First-principles data

Cu self-diffusion along the Σ17 (410)[001] symmetric tilt grain boundary in fcc Cu | RPBE (remark: the same calculation in r2SCAN missed its lab check) | vacancy formation energy E_v^f (Cu) 0.35 eV | E_f(Cu_i) 0.24 eV
Cu self-diffusion along the coherent interface of Cu(111) with two sheets of h-BN, 1:1 coincidence cell, rotation angle 0°, BN strained by 0.7% and 0.7% | r²SCAN+rVV10 (remark: the same calculation in r2SCAN missed its lab check; an idealized interface) | vacancy formation energy E_v^f (Cu) 0.97 eV | E_f(Cu_i) 1.28 eV